## α-cristobalite SiO2(101) with 4.9 Si-H per nm², etch step (*O)3SiH + H2O(g) → (*O)3Si(OH) + H2(g) (H2O replacing H), 1.63 nm² cell
r2SCAN+rVV10 results
remark: charges from the smooth valence density
partial charge (Bader) on the reacting silicon at the transition state: 3.20 e
partial charge (Bader) on the reacting oxygen at the transition state: -1.37 e